Computed values

[DFT-HSE06] Mg8ZnV6O24 (space group I-4), temperature: 300: κL,c (300 K, BTE, HSE06) = 1.89 W m-1 K-1
[DFT-r2SCAN] rhombohedral Li3Lu4Mg3Ni4Bi7 (space group R3): calculated bandgap = 0.1 eV
[r2SCAN+rVV10] monoclinic ordered In2Te3.5Se1.5 (space group Pm): calculated bandgap = 1.2 eV
[DFT-PBEsol] triclinic MgNb6O16 (space group P-1): atomic volume = 12 Å³ per atom
[DFT-r2SCAN] tetragonal LiSiC2 (space group I4_1/a): calculated density = 1.47 g/cm³, energy of cohesion = 4.91 eV/atom
[Boltzmann equation in PET-OMat, on a structure that the potential relaxed and DFT didn't] orthorhombic Fe4Sb2O9 (space group Pbam), temperature: 300 (remark: without scattering by spins): isotropic average of the lattice thermal conductivity κl at 300 K from MLP-based BTE calculations = 4.81 W m-1 K-1, highest principal lattice thermal conductivity at 300 K from the Peierls–Boltzmann equation with a machine-learned force field = 5.28 W m-1 K-1, MLIP-BTE phonon thermal conductivity at 300 K, minimised over all directions = 3.96 W m-1 K-1, κL anisotropy (max/min) at 300 K from the phonon BTE with an ML potential = 1.33, isotopically pure mean κL at 300 K (MLIP, BTE) = 4.82 W m-1 K-1, lattice thermal conductivity along the a axis at 300 K from the Boltzmann transport equation with a machine learning interatomic potential = 3.96 W m-1 K-1
[DFT-r2SCAN] LiTi3S4 (space group P-3m1), (0001) surface: vacuum work function = 2.0 eV
[HSE06 with spin-orbit coupling where it matters, over all directions] trigonal In2SeS2 (space group P-3m1): CBM effective mass = 0.26 mₑ
[r2SCAN+DMFT at 600 K with a fixed double counting] tetragonal YCoGe (space group P4/nmm), double counting: fixed, bands: r2scan, kelvin: 600: sensitivity of the electrical resistivity to a factor-of-ten decrease in the assumed scattering rate = 68 %
[Boltzmann equation in PET-MAD, on a structure that the potential relaxed and DFT didn't] rhombohedral ordered Bi3Sb1.5As0.5 (space group R3m), temperature: 300: isotropic average of the lattice thermal conductivity κl at 300 K from MLP-based BTE calculations = 2.74 W m-1 K-1, isotopically pure mean κL at 300 K (MLIP, BTE) = 2.74 W m-1 K-1, average phonon linewidth-to-frequency ratio at 300 K from the Boltzmann transport equation with a machine-learned interatomic potential = 0.86 %, off-diagonal share of the lattice thermal conductivity at 300 K in an MLIP-based BTE calculation = 3.00 %, τ_4ph⁻¹/τ_tot⁻¹ for heat-carrying phonons at T = 300 K (machine-learned potential, Boltzmann equation) = 28.8 %, mean free path above which phonons carry half of the heat at 300 K (Boltzmann transport, machine-learned potential) = 25.5 nm
[DFT-HSE06] monoclinic Mg3Sb2Se6 (space group C2/m): calculated bandgap = 1.0 eV
[DFT-r2SCAN] SiP (space group C2/m), (100) surface: vacuum work function = 4.2 eV
[DFT-PBEsol] Li2Nb3O6 (space group P63/mcm), (0001) surface: vacuum work function = 2.5 eV
[r2SCAN+rVV10] Nd2MgTiO6 (space group P21/c), (111) surface: surface energy σ = 1.6 J m⁻²
[DFT-r2SCAN] rhombohedral Ti4Ta4C5N3 (space group R-3m): net magnetization = 0.0 μ_B/atom
[DFT-HSE06] PbSnGe2Te4 (space group R3m): calculated smallest direct gap = 1.04 eV, calculated density = 6.65 g/cm³, energy above the convex hull of competing phases = 39 meV atom⁻¹